DFT results

r2SCAN shifted to the HSE06 gap gives Al2S3 (aluminum sulfide) in Cc a long-wavelength refractive index of 2.15, a high-frequency dielectric constant of 4.62, a real part of the complex refractive index at 589 nm of 2.22, a birefringence Δn at long wavelengths of 0.003, an optical birefringence at 589 nm of 0.006 and an Abbe value of 23. r2SCAN shifted to the HSE06 gap + SOC predicts that RbKAgBi in Amm2 has a long-wavelength refractive index of 2.86, a high-frequency dielectric constant of 8.17, a real part of the complex refractive index at 589 nm of 3.75, a birefringence Δn at long wavelengths of 0.588, an optical birefringence at 589 nm of 1.560 and a photon energy at which the direct absorption coefficient reaches 1 μm⁻¹ of 1.44 eV.